{"compound": "TiN(111) covered by a complete O layer continuing the N sublattice, with H on one third of the O atoms", "system": "reaction O-H* + HfCl4 → O-HfCl3* + HCl, surface cell area 0.93 nm², p = 10 Pa", "method": "transition-state theory on r2SCAN+rVV10", "remark": "this method missed its lab check on sticking probabilities; a higher saddle may lie on the way; includes a surface proton's move; other bonds change too", "log10(net TOF / s⁻¹) at 150 °C, without competing reactions": 4.2, "log10(net TOF / s⁻¹) at 250 °C, without competing reactions": 4.1, "log10(net TOF / s⁻¹) at 350 °C, without competing reactions": 4.1, "log10(net TOF / s⁻¹) at 450 °C, without competing reactions": 4.0}
{"compound": "bare W(110)", "system": "reaction MoF6 → MoF5* + F* at a full inhibitor layer of 3-hexyne (bound by hexyne → C6H9* + ½ H2; 3.4 per nm²), 1.48 nm² cell, gas at 10 Pa", "method": "transition-state theory on rev-vdW-DF2//r2SCAN+rVV10", "remark": "not checked against measurements; a product has no bond to the surface, and might desorb; each molecule is taken to wait as the bound ion; from a constrained structure, not a true saddle; its electronic state is in doubt; the adsorbed precursor is ionized, so this holds only at about one per cell; the product can fall back, so it assumes a further step that takes 1 s; with estimated vibrations", "log10(net TOF / s⁻¹) at 250 °C, without competing reactions": -3.5, "log10(net TOF / s⁻¹) at 400 °C, without competing reactions": -5.6, "log10(net TOF / s⁻¹) at 550 °C, without competing reactions": -6.8}
{"compound": "Ru (0001), bare", "system": "reaction Hf(NMe2)4 → Hf(NMe2)3* + NMe2* (Hf(NMe2)4 = tetrakis(dimethylamido)hafnium) at a full inhibitor layer of HCOOH (bound by HCOOH → CHO2* + ½ H2; 7.6 per nm²), less one molecule per cell,, surface cell area 1.57 nm², p = 10 Pa", "method": "transition-state theory on optB88-vdW//r2SCAN+rVV10", "remark": "not checked against measurements; the inhibitors move aside, over an unknown barrier; the product can fall back, so it assumes a further step that takes 1 s; with estimated vibrations", "log10(net TOF / s⁻¹) at 150 °C, without competing reactions": -10.0, "log10(net TOF / s⁻¹) at 250 °C, without competing reactions": -11.2, "log10(net TOF / s⁻¹) at 350 °C, without competing reactions": -12.6}
{"compound": "amorphous SiO2 surface bearing 4.1 OH groups per nm²", "system": "reaction iPrOH → OiPr* + H* (by O-H scission, opening one of the surface's Si-O bonds; iPrOH = isopropanol), surface cell area 1.45 nm², p = 10 Pa", "method": "transition-state theory on optB88-vdW//r2SCAN+rVV10", "remark": "r2SCAN+rVV10 missed its lab check on sticking probabilities; a higher saddle may lie on the way; a lower path may exist; one patch of a glass that a learned potential made; the product can fall back, so it assumes a further step that takes 1 s; the slab has a lower form; with estimated vibrations", "log10(net TOF / s⁻¹) at 150 °C, without competing reactions": -3.9, "log10(net TOF / s⁻¹) at 250 °C, without competing reactions": -4.4, "log10(net TOF / s⁻¹) at 350 °C, without competing reactions": -5.8, "log10(net TOF / s⁻¹) at 450 °C, without competing reactions": -6.8}